{"compound": "α-BeSO4", "system": "(100) surface plane", "method": "r²SCAN", "surface formation energy [J m-2]": 0.56}